Simulation summary

formula  system  theory  remark  ΔE_rxn (species adsorbed separately) [eV]
the reaction N2O* → N2* + O* on Rh(111) precovered with 1.9 (Cp) per nm²  1.57 nm² cell  rev-vdW-DF2  not checked against measurements  -2.37